DFT results

formula; case; method; remark; result
bare cubic TaN(100), distorted; reaction aniline → C6H6N* + H* (by C-H scission, on the surface's metal atoms), 1.54 nm² cell, gas at 10 Pa; transition-state theory on rev-vdW-DF2//r2SCAN+rVV10; "this method missed its lab check on sticking probabilities; a structure isn't fully relaxed; its electronic state is in doubt; the ideal slab's distortion is peculiar to this cell"; "Arrhenius activation energy of the reaction from the adsorbed state at 250 °C 1.26 eV; log10 of the rate constant from the adsorbed state in s⁻¹ at 250 °C 1.5; log10(k_rev/s⁻¹) at 250 °C 0.3; log10 of the reactive uptake coefficient at 250 °C 0.0"
amorphous SiO2 with 4.1 OH/nm²; "reaction [C8H18O3P]* + Mo(CO)6 → [C8H18O3P]Mo(CO)5* + CO at a full inhibitor layer of octylphosphonic acid (bound by OctPO3H2 + OH* → PC8H18O3* + H2O; 4.1 per nm²), less one molecule per cell,, at a gas pressure of 10 Pa, in a 1.45 nm² simulation cell"; transition-state theory on ωB97M-V//r2SCAN+rVV10; "not checked against measurements; an unconfirmed saddle; one patch of a glass that a learned potential made; the reference layer relaxed to a lower form; the slab has a lower form; with estimated vibrations"; "Arrhenius activation energy of the reaction from the adsorbed state at 250 °C 1.96 eV; log10 of the rate constant from the adsorbed state in s⁻¹ at 250 °C -6.7; log10(k_rev/s⁻¹) at 250 °C 8.4; log10 of the reactive uptake coefficient at 250 °C -19.1"
Cu (111), bare; "reaction [C2H3O2]* + Ru(chd)(CO)3 → [C2H3O2]Ru(chd)(CO)2* + CO (Ru(chd)(CO)3 = tricarbonyl(1,3-cyclohexadiene)ruthenium) at a full inhibitor layer of acetic acid (bound by AcOH → C2H3O2* + ½ H2; 6.7 per nm²), less one molecule per cell,, at a gas pressure of 10 Pa, in a 1.48 nm² simulation cell"; transition-state theory on rev-vdW-DF2//r2SCAN+rVV10; "not checked against measurements; an unconfirmed saddle; with estimated vibrations"; "Arrhenius activation energy of the reaction from the adsorbed state at 250 °C 2.00 eV; log10 of the rate constant from the adsorbed state in s⁻¹ at 250 °C -6.8; log10(k_rev/s⁻¹) at 250 °C 8.8; log10 of the reactive uptake coefficient at 250 °C -20.7"
amorphous HfO2 with 6.7 F per nm²; "reaction [C2H6N]* + MoCl5 → Cl* + [C2H6N]MoCl4 at a full inhibitor layer of (dimethylamino)trimethylsilane (bound by SiMe3(NMe2) + F* → C2H6N* + SiC3H9F; 2.5 per nm²), 1.19 nm² cell, gas at 10 Pa"; transition-state theory on rev-vdW-DF2//r2SCAN+rVV10; "not checked against measurements; an unconfirmed saddle; one patch of a glass that a learned potential made; the slab has a lower form; with estimated vibrations"; "Arrhenius activation energy of the reaction from the adsorbed state at 400 °C 0.87 eV; log10 of the rate constant from the adsorbed state in s⁻¹ at 400 °C 4.6; log10 of the reactive uptake coefficient at 400 °C -7.1"
hydroxylated monoclinic ZrO2(-111), with 4.5 bridging OH per nm², carrying the product of O-H* + Mo(MeCp)(CO)2(NO) → O-Mo(CO)2(NO)* + MeCpH; reaction Mo(CO)2(NO)* + H2 → Mo(CO)(NO)(H2)* + CO (with further changes of bonds, with the co-reactant's H-H bond parted), at a gas pressure of 10 Pa, in a 1.33 nm² simulation cell; transition-state theory on HSE06-D3(BJ)//r2SCAN+rVV10; "not checked against measurements; the reference surface relaxed to a lower form"; "Arrhenius activation energy of the reaction from the adsorbed state at 250 °C 0.88 eV; log10 of the rate constant from the adsorbed state in s⁻¹ at 250 °C 1.6; log10(k_rev/s⁻¹) at 250 °C 12.3; log10 of the reactive uptake coefficient at 250 °C -10.3"
Ru (0001), bare; "reaction [C6H9]* + RuO4 → [C6H9]O2RuO2* at a full inhibitor layer of 1-hexyne (bound by BuCCH → C6H9* + ½ H2; 6.3 per nm²), less one molecule per cell,, at a gas pressure of 10 Pa, in a 1.57 nm² simulation cell"; transition-state theory on r2SCAN+rVV10; "not checked against measurements; from a constrained structure, not a true saddle; the adsorbed precursor is ionized, so this holds only at about one per cell; the rate leaves out the wait in a deeper state, so may be far too fast; the top may be a constrained point on the way into the layer; with estimated vibrations"; "Arrhenius activation energy of the reaction from the adsorbed state at 250 °C 0.23 eV; log10 of the first-order pre-exponential factor for reaction of the adsorbed species in s⁻¹ at 250 °C 12.1; log10 of the rate constant from the adsorbed state in s⁻¹ at 250 °C 9.9"
TiN(111), with a full layer of O in the places of the next N, and H on one O in three; reaction O-H* + Ru(cymene)(chd) → O-Ru(cymene)(chd·H)* (Ru(cymene)(chd) = (1,3-cyclohexadiene)(p-cymene)ruthenium), 0.93 nm² cell, gas at 10 Pa; transition-state theory on rev-vdW-DF2//r2SCAN+rVV10; "this method missed its lab check on sticking probabilities; a higher saddle may lie on the way; crowded by its periodic images"; "Arrhenius activation energy of the reaction from the adsorbed state at 250 °C 1.18 eV; log10 of the rate constant from the adsorbed state in s⁻¹ at 250 °C 1.7; log10(k_rev/s⁻¹) at 250 °C 8.9; log10 of the forward rate per site in s⁻¹ at 250 °C, ignoring the reverse reaction -2.3"
amorphous Al2O3 with 7.2 OH/nm²; "reaction O-H* + MoCl5 → O-MoCl4* + HCl at a full inhibitor layer of acetylacetone (enol) (bound by Hacac + OH* → C5H7O2* + H2O; 3.6 per nm²), less one molecule per cell,, at a gas pressure of 10 Pa, in a 1.11 nm² simulation cell"; transition-state theory on r2SCAN+rVV10; "not checked against measurements; from a constrained structure, not a true saddle; one patch of a glass that a learned potential made; the slab has a lower form; the top may be a constrained point on the way into the layer; with estimated vibrations"; "Arrhenius activation energy of the reaction from the adsorbed state at 400 °C 0.33 eV; log10 of the first-order pre-exponential factor for reaction of the adsorbed species in s⁻¹ at 400 °C 12.0; log10 of the rate constant from the adsorbed state in s⁻¹ at 400 °C 9.6; log10 of the reactive uptake coefficient at 400 °C -2.4"
bare W(110); "reaction Hf(NMe2)4 → C8H23HfN4* + H* (by C-H scission; Hf(NMe2)4 = tetrakis(dimethylamido)hafnium) at a full inhibitor layer of butanethiol (bound by BuSH → C4H9S* + ½ H2; 6.1 per nm²), less one molecule per cell,, 1.48 nm² cell, gas at 10 Pa"; transition-state theory on optB88-vdW//r2SCAN+rVV10; "not checked against measurements; a higher saddle may lie on the way; an unconfirmed saddle; the reference layer relaxed to a lower form; with estimated vibrations"; "Arrhenius activation energy of the reaction from the adsorbed state at 250 °C 2.70 eV; log10 of the rate constant from the adsorbed state in s⁻¹ at 250 °C -17.5; log10 of the reactive uptake coefficient at 250 °C -29.3"
amorphous WO3 with an OH density of 4.1 nm⁻², as a model of native W oxide; "reaction O-H* + MoO2Cl2 → O-MoO2Cl* + HCl at a full inhibitor layer of trimethoxy(propyl)silane (bound by Si(nPr)(OMe)3 + H* → SiC5H13O2* + CH4O; 2.0 per nm²), at a gas pressure of 10 Pa, in a 1.46 nm² simulation cell"; transition-state theory on HSE06-D3(BJ)//r2SCAN+rVV10; "not checked against measurements; from a constrained structure, not a true saddle; one patch of a glass that a learned potential made; with estimated vibrations"; "Arrhenius activation energy of the reaction from the adsorbed state at 400 °C 1.02 eV; log10 of the rate constant from the adsorbed state in s⁻¹ at 400 °C 5.6; log10 of the reactive uptake coefficient at 400 °C -7.0"
disordered RuO2/Ru(0001) with 3.8 OH nm⁻², a stand-in for ruthenium's native oxide; "reaction C2H3O2* + H2 → AcOH + H* at a full inhibitor layer of acetic acid (bound by AcOH + OH* → C2H3O2* + H2O; 3.8 per nm²), at a gas pressure of 10 Pa, in a 1.57 nm² simulation cell"; transition-state theory on optB88-vdW//r2SCAN+rVV10; "r2SCAN+rVV10 missed its lab check on layers' densities and losses; its electronic state is in doubt; one patch of a glass that a learned potential made"; "Arrhenius activation energy of the reaction from the adsorbed state at 250 °C 0.77 eV; log10 of the rate constant from the adsorbed state in s⁻¹ at 250 °C 4.9; −k_B d ln k_des/d(1/T) of the gaseous product at 250 °C 0.63 eV; lg(k_des/s⁻¹) for gaseous product desorption, T = 250 °C 12.4; log10 of the reactive uptake coefficient at 250 °C -11.0"
Si(100)-(2×1):NH2,H (one pair per dimer, NH2 confined to one side of the dimer row); reaction Mo(CO)6 → Mo(CO)5* + CO, at a gas pressure of 10 Pa, in a 1.18 nm² simulation cell; transition-state theory on HSE06-D3(BJ)//r2SCAN+rVV10; r2SCAN+rVV10 missed its lab check on sticking probabilities; "Arrhenius activation energy of the reaction from the adsorbed state at 250 °C 1.39 eV; log10 of the rate constant from the adsorbed state in s⁻¹ at 250 °C -0.4; log10(k_rev/s⁻¹) at 250 °C 4.2; log10 of the reactive uptake coefficient at 250 °C -12.7"
hydroxylated wurtzite ZnO(0001), with 5.6 bridging OH per nm²; "reaction MoCl5 → MoCl4* + Cl* at a full inhibitor layer of aniline (bound by aniline + OH* → C6H6N* + H2O; 4.9 per nm²), less one molecule per cell,, 1.44 nm² cell, gas at 10 Pa"; transition-state theory on HSE06-D3(BJ)//r2SCAN+rVV10; "not checked against measurements; from a constrained structure, not a true saddle; its electronic state is in doubt; the adsorbed precursor is ionized, so this holds only at about one per cell; the inhibitors move aside, over an unknown barrier; the polar slab has an unscreened field; the top may be a constrained point on the way into the layer; the top of the way in, as none of the reaction's own was located; with estimated vibrations"; "Arrhenius activation energy of the reaction from the adsorbed state at 400 °C 0.03 eV; log10 of the rate constant from the adsorbed state in s⁻¹ at 400 °C 11.9; log10 of the forward rate per site in s⁻¹ at 400 °C, ignoring the reverse reaction 4.1"
hydroxylated rutile SnO2(110) surface, terminal OH density 4.7 nm⁻² and bridging OH density 4.7 nm⁻²; "reaction O-H* + Ru(tmm)(CO)3 → O-Ru(CO)3(tmm·H)* (Ru(tmm)(CO)3 = tricarbonyl(trimethylenemethane)ruthenium) at a full inhibitor layer of (dimethylamino)trimethylsilane (bound by SiMe3(NMe2) + H* → SiC3H9* + C2H7N; 2.3 per nm²), at a gas pressure of 10 Pa, in a 1.29 nm² simulation cell"; transition-state theory on optB88-vdW//r2SCAN+rVV10; "not checked against measurements; from a constrained structure, not a true saddle; other bonds change too; sensitive to the slab's thickness; with estimated vibrations"; "Arrhenius activation energy of the reaction from the adsorbed state at 250 °C 3.45 eV; log10 of the rate constant from the adsorbed state in s⁻¹ at 250 °C -20.4; log10 of the reactive uptake coefficient at 250 °C -34.1"
model native oxide of Mo: a-MoO3, 4.1 OH nm⁻²; "reaction O-H* + MoCl5 → O-MoCl4* + HCl at a full inhibitor layer of (dimethylamino)trimethylsilane (bound by SiMe3(NMe2) + H* → SiC3H9* + C2H7N; 2.7 per nm²), at a gas pressure of 10 Pa, in a 1.46 nm² simulation cell"; transition-state theory on optB88-vdW//r2SCAN+rVV10; "not checked against measurements; a surface atom is drawn up, over an unknown barrier; from a constrained structure, not a true saddle; may be too low, as electrons probably enter the slab's coarsely sampled conduction band; one patch of a glass that a learned potential made; the true top may be higher; with estimated vibrations"; "Arrhenius activation energy of the reaction from the adsorbed state at 400 °C 0.40 eV; log10 of the rate constant from the adsorbed state in s⁻¹ at 400 °C 10.2; log10 of the reactive uptake coefficient at 400 °C -1.8"
wurtzite CoO(0001) with 5.7 bridging OH per nm² (a model of cobalt's native oxide), carrying the product of MoO2Cl2 → MoO2Cl* + Cl*; reaction MoO2Cl* + H2 → MoHO2* + HCl, at a gas pressure of 10 Pa, in a 1.40 nm² simulation cell; transition-state theory on rev-vdW-DF2//r2SCAN+rVV10; "not checked against measurements; this method nearly closes the oxide's gap"; "Arrhenius activation energy of the reaction from the adsorbed state at 250 °C 1.22 eV; log10 of the rate constant from the adsorbed state in s⁻¹ at 250 °C -1.6; log10(k_rev/s⁻¹) at 250 °C 11.0; log10 of the reactive uptake coefficient at 250 °C -14.7"
Pt (111), bare; "reaction MoO2Cl2 → MoO2Cl* + Cl* at a full inhibitor layer of pyridine (bound by pyridine → C5H4N* + ½ H2; 4.2 per nm²), at a gas pressure of 10 Pa, in a 1.67 nm² simulation cell"; transition-state theory on optB88-vdW//r2SCAN+rVV10; "not checked against measurements; from a constrained structure, not a true saddle; the adsorbed precursor is ionized, so this holds only at about one per cell; the inhibitors move aside, over an unknown barrier; the top may be a constrained point on the way into the layer; with estimated vibrations"; "Arrhenius activation energy of the reaction from the adsorbed state at 400 °C 0.94 eV; log10 of the rate constant from the adsorbed state in s⁻¹ at 400 °C 5.6; log10 of the forward rate per site in s⁻¹ at 400 °C, ignoring the reverse reaction 0.0"
amorphous Si3N4 with 4.3 NH2 and 4.3 NH per nm², carrying the product of N-H* + Ru(cymene)(chd) → N-Ru(cymene)(chd·H)*; reaction Ru(cymene)(chd·H)* + H2 → Ru(chd·H)(H2)* + cymene (with the co-reactant's H-H bond parted), at a gas pressure of 10 Pa, in a 1.16 nm² simulation cell; transition-state theory on r2SCAN+rVV10; "not checked against measurements; a lower path may exist; crowded by its periodic images; its edge-sharing tetrahedra may be unusually reactive; one patch of a glass that a learned potential made; the reference surface relaxed to a lower form; the saddle covers only part of the step; the slab has a lower form; the surface rearranged as it relaxed; with estimated vibrations"; "Arrhenius activation energy of the reaction from the adsorbed state at 250 °C 0.77 eV; log10 of the first-order pre-exponential factor for reaction of the adsorbed species in s⁻¹ at 250 °C 11.5; log10 of the rate constant from the adsorbed state in s⁻¹ at 250 °C 4.1; log10(k_rev/s⁻¹) at 250 °C 2.5; log10 of the reactive uptake coefficient at 250 °C -9.6"
Si0.5Ge0.5(100)-(2×1):Cl (1 Cl per dimer atom); reaction Cl* + PH2(tBu) → PH(tBu)* + HCl (PH2(tBu) = (tert-butyl)phosphine), at a gas pressure of 10 Pa, in a 1.22 nm² simulation cell; transition-state theory on rev-vdW-DF2//r2SCAN+rVV10; "this method missed its lab check on sticking probabilities; a lower, reacted state exists; one random arrangement of the alloy"; "Arrhenius activation energy of the reaction from the adsorbed state at 250 °C 0.71 eV; log10 of the rate constant from the adsorbed state in s⁻¹ at 250 °C 6.6; log10(k_rev/s⁻¹) at 250 °C 12.8; log10 of the reactive uptake coefficient at 250 °C -9.3"
CoSi2(111) (bare, Si-Co-Si termination); "reaction Hf(NMe2)4 → C8H23HfN4* + H* (by C-H scission; Hf(NMe2)4 = tetrakis(dimethylamido)hafnium) at a full inhibitor layer of butanethiol (bound by BuSH → C4H9S* + H*; 3.6 per nm²), less one molecule per cell,, at a gas pressure of 10 Pa, in a 1.10 nm² simulation cell"; transition-state theory on rev-vdW-DF2//r2SCAN+rVV10; "not checked against measurements; with estimated vibrations"; "Arrhenius activation energy of the reaction from the adsorbed state at 250 °C 1.37 eV; log10 of the rate constant from the adsorbed state in s⁻¹ at 250 °C -6.8; log10 of the reactive uptake coefficient at 250 °C -17.4"
bare C54-TiSi2(001); "reaction C5H7O2* + H2 → Hacac + H* at a full inhibitor layer of acetylacetone (enol) (bound by Hacac → C5H7O2* + H*; 2.6 per nm²), 1.57 nm² cell, gas at 10 Pa"; transition-state theory on rev-vdW-DF2//r2SCAN+rVV10; "r2SCAN+rVV10 missed its lab check on layers' densities and losses; from a constrained structure, not a true saddle; the slab has a lower form; with estimated vibrations"; "Arrhenius activation energy of the reaction from the adsorbed state at 250 °C 0.93 eV; log10 of the rate constant from the adsorbed state in s⁻¹ at 250 °C 1.9; log10 of the reactive uptake coefficient at 250 °C -20.7"